Q: What does MACE-MPA-0 (machine-learned potential) give for yttrium sulfide (P21/m)?
A: The volume is 25.0 Å3/atom.

Q: What does HSE12 give for ordered InAs0.875Sb0.125 (P-4m2) (+3.6% biaxial strain parallel to (001), zero out-of-plane strain)?
A: The theoretical Eg is 0.00 eV.